Relaxed structures from a DFT study of Ge on P's site at the B core of the 30° Shockley partial in BP (F-43m)

They can include metastable forms and reference structures, such as a clean host or a free molecule. Learned potentials proposed many of the starting structures, and made any amorphous part.

The defect in the dipole's cell (B288GeP287, charge -1), relaxed in r2SCAN:
576
Lattice="17.1489 -15.7539 0.7958 16.2748 15.7539 -0.6512 0 0 12.8304" pbc="T T T"
P 10.005 7.538 -0.247
B 11.877 8.188 -0.156
B 22.994 8.188 -0.196
P 13.77 4.908 -0.102
P 19.335 4.909 -0.083
B 15.624 5.561 -0.082
B 21.172 5.571 -0.125
P 15.607 7.525 -0.094
P 21.155 7.524 -0.135
B 17.461 8.175 -0.09
P 17.467 10.138 -0.069
P 11.893 10.165 -0.136
B 13.768 10.806 -0.077
B 19.317 10.789 -0.086
P 17.543 2.288 -0.014
B 13.817 2.944 -0.048
B 19.377 2.949 -0.039
P 13.815 12.773 -0.013
P 19.342 12.751 -0.035
B 15.689 13.429 0.011
P 10.333 -0.368 0.145
P 15.791 -0.334 0.085
B 12.126 0.315 0.074
B 17.62 0.325 0.066
B 10.367 -2.344 0.242
B 21.469 -2.28 0.212
P 23.42 -5.548 0.361
B 8.578 -5.027 0.378
B 25.29 -4.864 0.449
P 8.58 -3.116 0.373
P 25.293 -2.86 0.407
P 6.72 -5.63 0.468
B 4.905 -2.349 0.573
B 27.21 -2.254 0.728
P 4.956 -0.353 0.705
B 3.175 0.331 0.787
P 32.966 -0.338 0.925
B 31.15 0.334 0.968
P 3.362 2.31 0.958
B 5.263 2.952 1.032
P 27.366 -0.285 1.088
P 5.303 4.923 1.102
B 27.6 3.024 1.228
P 27.625 4.967 1.257
B 7.186 5.552 1.256
B 9.07 8.212 1.323
P 9.143 2.24 1.43
P 25.769 2.396 1.411
P 10.961 4.901 1.424
B 23.935 5.608 1.374
P 23.924 7.548 1.38
B 11.001 2.93 1.489
B 22.141 2.967 1.505
P 16.559 4.906 1.532
P 22.106 4.925 1.466
B 12.824 5.561 1.482
B 18.405 5.56 1.521
P 12.813 7.532 1.465
P 18.386 7.52 1.51
B 14.677 8.181 1.505
B 20.231 8.172 1.481
P 14.689 10.149 1.528
P 20.231 10.126 1.498
B 16.551 10.8 1.545
P 7.673 -0.542 1.598
B 20.405 0.333 1.642
P 14.762 2.286 1.581
P 20.317 2.296 1.565
B 16.605 2.943 1.578
P 16.59 12.765 1.603
B 18.448 13.423 1.595
B 16.831 -12.781 1.735
P 13.025 -0.343 1.712
P 18.574 -0.33 1.672
P 24.076 -0.274 1.668
B 9.383 0.291 1.715
B 14.855 0.323 1.681
P 14.968 -13.435 1.753
P 16.864 -10.823 1.811
B 18.724 -10.151 1.826
B 14.998 -7.501 1.778
P 15.012 -5.57 1.818
B 16.864 -4.918 1.825
P 11.289 -2.981 1.848
P 16.822 -2.956 1.777
B 13.112 -2.305 1.788
B 18.665 -2.293 1.773
B 13.191 -10.137 1.856
P 13.19 -8.177 1.857
P 18.759 -8.178 1.854
B 20.619 -7.538 1.878
P 20.602 -5.563 1.872
B 11.32 -4.939 1.886
B 22.462 -4.9 1.929
P 22.431 -2.927 1.864
B 24.283 -2.232 1.922
P 24.354 -8.21 2.03
B 9.497 -7.565 1.968
P 9.492 -5.623 1.974
B 7.649 -2.438 1.964
B 25.763 0.536 1.986
P 26.232 -5.55 2.097
B 5.799 -4.983 2.095
P 5.811 -3.039 2.127
B 28.116 -4.922 2.252
P 28.154 -2.949 2.32
B 6.028 0.295 2.279
B 30.056 -2.314 2.394
P 2.266 -0.344 2.373
B 0.45 0.33 2.419
P 30.244 -0.334 2.559
B 28.462 0.333 2.635
P 6.213 2.259 2.628
P 28.51 2.324 2.776
B 8.13 2.868 2.941
P 8.132 4.871 2.904
B 26.701 5.617 2.882
B 24.84 3.116 2.978
P 24.843 5.016 2.972
B 10.005 5.549 2.993
P 10.005 7.539 2.962
B 23 8.18 3.011
P 11.959 2.276 3.141
P 23.058 2.335 3.113
P 13.767 4.906 3.106
P 19.339 4.908 3.124
B 15.622 5.56 3.126
B 21.178 5.569 3.082
P 15.607 7.525 3.113
P 21.158 7.523 3.072
B 11.876 8.19 3.054
B 17.461 8.177 3.117
P 17.47 10.14 3.138
P 11.891 10.167 3.074
B 13.766 10.807 3.135
B 19.323 10.792 3.12
B 23.092 0.357 3.218
P 17.549 2.288 3.192
B 13.811 2.941 3.161
B 19.383 2.947 3.167
P 13.809 12.775 3.2
P 19.358 12.756 3.169
B 15.682 13.43 3.224
P 17.726 -13.44 3.339
P 15.807 -0.334 3.289
P 21.306 -0.313 3.281
B 12.066 0.315 3.303
B 17.638 0.325 3.269
B 14.062 -12.771 3.384
B 19.599 -12.776 3.364
P 14.109 -10.816 3.436
P 19.647 -10.809 3.428
B 15.95 -10.229 3.417
Ge 15.962 -8.184 3.444
B 17.892 -7.505 3.449
P 17.819 -5.568 3.436
B 14.093 -4.924 3.437
P 14.051 -2.964 3.393
P 19.619 -2.942 3.402
B 15.884 -2.298 3.368
B 21.461 -2.273 3.423
P 10.232 -0.374 3.375
B 21.523 -10.166 3.489
P 10.433 -8.2 3.547
P 21.546 -8.189 3.509
B 12.272 -7.537 3.487
P 12.256 -5.585 3.478
B 19.659 -4.897 3.456
B 10.352 -2.33 3.454
B 23.417 -7.539 3.6
P 23.42 -5.549 3.568
B 8.554 -4.963 3.591
P 8.54 -3.002 3.589
P 25.305 -2.873 3.609
P 6.718 -5.625 3.677
B 25.294 -4.87 3.654
B 4.938 -2.352 3.778
B 27.234 -2.267 3.919
P 5.077 -0.373 3.886
B 25.799 0.531 3.874
B 3.247 0.322 3.966
P 27.477 -0.299 4.188
P 32.943 -0.338 4.156
B 31.123 0.333 4.204
P 3.375 2.303 4.157
B 5.27 2.943 4.229
P 5.308 4.919 4.304
B 27.614 3.029 4.406
P 25.793 2.39 4.477
P 27.63 4.97 4.456
B 7.189 5.55 4.461
B 9.069 8.213 4.532
P 9.117 2.231 4.646
P 10.956 4.896 4.633
B 23.934 5.609 4.607
P 23.924 7.549 4.604
B 10.989 2.921 4.699
B 22.137 2.968 4.723
P 16.56 4.906 4.738
P 22.104 4.926 4.682
B 12.821 5.557 4.69
B 18.405 5.56 4.727
P 12.812 7.529 4.672
P 18.385 7.519 4.716
B 14.677 8.179 4.712
B 20.229 8.17 4.688
P 14.69 10.146 4.735
P 20.228 10.124 4.707
P 24.181 -0.269 4.764
P 14.765 2.287 4.785
P 20.313 2.297 4.781
B 16.607 2.944 4.783
B 16.553 10.798 4.752
P 16.595 12.764 4.807
B 18.454 13.421 4.797
P 13.042 -0.342 4.9
P 18.564 -0.33 4.897
B 14.865 0.323 4.874
B 20.388 0.332 4.873
P 14.962 -13.435 4.968
B 16.827 -12.781 4.97
P 16.862 -10.822 5.008
B 18.723 -10.15 5.03
B 16.863 -4.919 5.028
P 11.293 -2.982 5.048
P 16.821 -2.956 4.985
B 13.116 -2.305 4.99
B 18.662 -2.293 4.983
B 9.274 0.28 4.984
B 13.193 -10.135 5.056
P 13.189 -8.176 5.094
P 18.76 -8.176 5.051
B 14.996 -7.501 5.117
B 20.62 -7.536 5.108
P 15.011 -5.57 5.056
P 20.605 -5.56 5.079
B 11.322 -4.94 5.087
B 22.468 -4.895 5.137
P 22.442 -2.919 5.068
B 24.306 -2.225 5.113
P 24.354 -8.211 5.237
B 9.498 -7.566 5.164
P 9.493 -5.625 5.162
P 26.23 -5.548 5.307
B 5.793 -4.988 5.307
B 7.623 -2.431 5.262
P 5.797 -3.046 5.353
B 28.11 -4.917 5.465
P 28.144 -2.94 5.537
B 30.04 -2.309 5.61
P 2.296 -0.346 5.559
B 0.48 0.326 5.612
B 5.913 0.313 5.552
P 7.613 -0.538 5.664
P 30.158 -0.325 5.794
P 6.188 2.272 5.85
B 28.314 0.36 5.873
P 28.469 2.338 5.988
P 8.127 4.874 6.114
B 26.704 5.606 6.088
B 8.12 2.877 6.153
B 24.901 2.962 6.177
P 24.873 4.934 6.175
B 10.003 5.549 6.201
P 10.005 7.538 6.169
B 22.994 8.188 6.219
P 11.969 2.277 6.344
P 23.082 2.314 6.315
P 13.77 4.908 6.313
P 19.335 4.909 6.332
B 15.624 5.561 6.333
B 21.172 5.571 6.29
P 15.607 7.524 6.321
P 21.155 7.524 6.28
B 11.877 8.188 6.26
B 17.461 8.175 6.325
P 17.467 10.138 6.346
P 11.893 10.164 6.279
B 13.768 10.806 6.339
B 19.317 10.789 6.329
B 23.225 0.359 6.4
P 17.543 2.289 6.401
B 13.817 2.943 6.366
B 19.377 2.949 6.376
P 13.815 12.773 6.402
P 19.342 12.751 6.38
B 15.689 13.428 6.427
P 17.738 -13.447 6.546
P 15.791 -0.334 6.5
P 21.376 -0.318 6.469
B 12.126 0.314 6.489
B 17.62 0.326 6.481
B 14.052 -12.768 6.595
B 19.607 -12.779 6.567
P 14.095 -10.802 6.644
P 19.65 -10.81 6.63
B 15.946 -10.147 6.623
B 17.811 -7.532 6.65
P 17.801 -5.568 6.641
B 14.084 -4.903 6.648
P 14.041 -2.951 6.607
P 19.617 -2.946 6.607
B 15.879 -2.296 6.576
B 21.469 -2.28 6.628
P 10.333 -0.368 6.56
B 21.526 -10.169 6.695
P 15.947 -8.177 6.656
P 21.554 -8.19 6.719
B 12.248 -7.541 6.699
P 12.248 -5.582 6.688
B 19.656 -4.911 6.663
B 10.367 -2.344 6.657
P 10.414 -8.198 6.76
B 23.422 -7.539 6.811
P 23.42 -5.548 6.777
B 8.578 -5.028 6.793
P 8.58 -3.116 6.789
P 25.294 -2.86 6.823
P 6.72 -5.63 6.883
B 25.29 -4.864 6.865
B 4.905 -2.349 6.988
B 27.21 -2.253 7.144
P 4.957 -0.354 7.12
B 3.176 0.331 7.203
P 32.966 -0.339 7.342
B 31.151 0.335 7.384
P 3.363 2.31 7.373
B 5.264 2.951 7.448
P 27.367 -0.283 7.504
P 5.303 4.922 7.517
B 27.6 3.023 7.643
P 27.62 4.965 7.672
B 7.187 5.552 7.672
B 9.071 8.212 7.74
P 9.143 2.24 7.845
P 25.769 2.395 7.826
P 10.961 4.901 7.839
B 23.934 5.607 7.789
P 23.92 7.548 7.797
B 11.001 2.93 7.904
B 22.141 2.966 7.92
P 16.559 4.906 7.947
P 22.105 4.925 7.881
B 12.824 5.561 7.897
B 18.405 5.56 7.936
P 12.814 7.532 7.88
P 18.385 7.52 7.924
B 14.677 8.181 7.92
B 20.23 8.172 7.896
P 14.689 10.148 7.943
P 20.231 10.127 7.913
P 7.673 -0.542 8.012
P 14.762 2.287 7.996
P 20.316 2.296 7.98
B 16.605 2.944 7.993
B 16.551 10.799 7.961
P 16.591 12.764 8.018
B 18.447 13.424 8.01
P 13.023 -0.339 8.129
P 18.574 -0.33 8.088
P 24.076 -0.275 8.083
B 9.383 0.291 8.13
B 14.854 0.324 8.096
B 20.404 0.333 8.057
P 14.968 -13.433 8.168
B 16.825 -12.772 8.161
P 16.865 -10.805 8.216
B 18.727 -10.154 8.237
P 15.019 -5.57 8.248
B 16.865 -4.914 8.237
P 16.822 -2.952 8.191
B 13.11 -2.299 8.206
B 18.665 -2.293 8.188
B 13.187 -10.14 8.268
P 13.19 -8.185 8.286
P 18.742 -8.185 8.259
B 15.04 -7.533 8.267
B 20.608 -7.536 8.303
P 20.6 -5.564 8.286
B 11.319 -4.938 8.302
B 22.462 -4.901 8.346
P 11.288 -2.979 8.264
P 22.43 -2.928 8.279
B 24.283 -2.233 8.337
P 24.356 -8.21 8.447
B 9.491 -7.565 8.386
P 9.49 -5.622 8.39
B 7.648 -2.438 8.379
B 25.763 0.535 8.402
P 26.233 -5.55 8.512
B 5.798 -4.983 8.51
P 5.81 -3.039 8.542
B 28.116 -4.922 8.668
P 28.154 -2.949 8.735
B 6.028 0.295 8.694
B 30.056 -2.313 8.81
P 2.266 -0.343 8.789
B 0.45 0.331 8.834
P 30.245 -0.334 8.974
P 6.214 2.259 9.043
B 28.466 0.338 9.051
P 28.514 2.333 9.191
P 8.132 4.87 9.319
B 26.699 5.616 9.297
B 8.131 2.868 9.356
B 24.839 3.114 9.393
P 24.841 5.015 9.388
B 10.005 5.549 9.408
P 10.007 7.539 9.377
B 22.996 8.18 9.426
P 23.056 2.334 9.529
P 13.767 4.907 9.521
P 19.339 4.908 9.539
B 15.622 5.56 9.541
B 21.178 5.569 9.497
P 15.607 7.525 9.528
P 21.156 7.524 9.487
B 11.878 8.189 9.469
B 17.462 8.177 9.532
P 11.892 10.167 9.489
B 13.766 10.807 9.55
B 19.323 10.792 9.535
B 23.09 0.354 9.634
P 11.959 2.278 9.556
P 17.549 2.289 9.608
B 13.811 2.941 9.576
B 19.383 2.947 9.582
P 17.47 10.14 9.553
P 13.809 12.775 9.615
P 19.358 12.756 9.584
B 15.682 13.429 9.639
P 15.806 -0.333 9.704
P 21.303 -0.317 9.697
B 12.065 0.318 9.719
B 17.638 0.326 9.684
P 17.725 -13.437 9.754
B 14.075 -12.761 9.799
B 19.599 -12.776 9.779
P 19.647 -10.809 9.844
B 15.952 -10.148 9.835
P 14.049 -2.957 9.809
P 19.611 -2.949 9.817
B 15.884 -2.296 9.783
B 21.457 -2.28 9.838
P 10.232 -0.373 9.79
P 14.102 -10.8 9.852
B 21.523 -10.166 9.904
P 15.958 -8.183 9.858
P 21.544 -8.189 9.924
B 12.265 -7.538 9.902
B 17.814 -7.533 9.863
P 12.254 -5.583 9.894
P 17.8 -5.568 9.851
B 14.091 -4.918 9.852
B 19.654 -4.914 9.871
B 10.351 -2.329 9.869
P 10.425 -8.201 9.963
B 23.417 -7.538 10.015
P 23.42 -5.549 9.983
B 8.552 -4.962 10.006
P 8.539 -3.001 10.004
P 25.305 -2.873 10.024
P 6.716 -5.625 10.092
B 25.294 -4.87 10.069
B 4.938 -2.351 10.193
B 27.235 -2.265 10.334
P 5.077 -0.373 10.301
B 25.799 0.531 10.289
B 3.248 0.322 10.38
P 27.478 -0.297 10.604
P 32.943 -0.339 10.57
B 31.124 0.334 10.619
P 3.376 2.304 10.572
B 5.271 2.943 10.643
P 5.308 4.918 10.719
B 27.615 3.029 10.822
P 25.793 2.389 10.892
P 27.625 4.968 10.872
B 7.189 5.55 10.876
B 9.071 8.213 10.946
P 10.956 4.896 11.048
B 23.933 5.609 11.022
P 23.919 7.549 11.018
P 9.117 2.231 11.062
B 10.988 2.922 11.114
B 22.136 2.968 11.138
P 22.103 4.926 11.097
B 12.821 5.557 11.105
B 18.405 5.56 11.142
P 12.813 7.529 11.087
P 18.385 7.519 11.132
B 14.677 8.179 11.128
B 20.229 8.171 11.104
P 14.691 10.146 11.15
P 20.228 10.124 11.122
P 24.181 -0.269 11.179
P 14.765 2.287 11.2
P 20.313 2.296 11.196
B 16.607 2.944 11.199
P 16.56 4.906 11.153
B 16.553 10.798 11.167
P 16.595 12.764 11.222
B 18.454 13.422 11.212
P 13.04 -0.338 11.314
P 18.564 -0.33 11.312
B 14.865 0.324 11.29
B 20.388 0.332 11.288
P 14.962 -13.433 11.383
B 16.821 -12.771 11.375
P 16.863 -10.804 11.434
B 18.726 -10.152 11.449
B 16.864 -4.914 11.447
P 16.82 -2.952 11.401
B 13.113 -2.299 11.403
B 18.662 -2.294 11.399
B 9.274 0.28 11.4
B 13.189 -10.138 11.474
P 13.191 -8.184 11.494
P 18.742 -8.184 11.475
B 15.04 -7.533 11.458
B 20.609 -7.533 11.512
P 15.019 -5.57 11.457
P 20.603 -5.561 11.495
B 11.321 -4.939 11.503
P 11.292 -2.98 11.462
P 22.441 -2.92 11.483
B 24.306 -2.225 11.528
B 9.491 -7.566 11.577
P 9.491 -5.624 11.577
B 22.467 -4.896 11.551
P 24.357 -8.21 11.65
P 26.23 -5.548 11.722
B 5.793 -4.987 11.723
B 7.623 -2.431 11.677
P 5.797 -3.046 11.768
B 28.111 -4.916 11.88
P 28.145 -2.939 11.952
B 30.041 -2.308 12.024
P 2.296 -0.346 11.973
B 0.48 0.327 12.02
B 5.913 0.313 11.967
P 7.612 -0.538 12.08
P 30.159 -0.325 12.209
B 28.315 0.361 12.289
P 6.188 2.272 12.265
P 28.469 2.338 12.404
P 8.127 4.874 12.53
B 26.704 5.606 12.504
B 8.12 2.877 12.568
B 24.901 2.962 12.592
P 24.873 4.934 12.59
B 10.003 5.549 12.616
P 23.082 2.314 12.73
B 23.225 0.359 12.815
P 11.969 2.277 12.759
P 21.376 -0.318 12.884
P 17.737 -13.446 12.954
B 14.052 -12.768 13.011
B 19.607 -12.778 12.981
B 15.946 -10.147 13.049
P 14.041 -2.951 13.012
P 19.617 -2.946 13.023
B 15.878 -2.296 12.992
P 14.095 -10.803 13.063
P 19.65 -10.809 13.052
B 21.527 -10.169 13.109
P 15.947 -8.177 13.061
P 21.555 -8.19 13.127
B 12.248 -7.541 13.107
B 17.811 -7.532 13.076
P 12.248 -5.583 13.101
P 17.801 -5.568 13.06
B 14.083 -4.903 13.056
B 19.656 -4.911 13.078
P 10.414 -8.199 13.165
B 23.422 -7.539 13.219
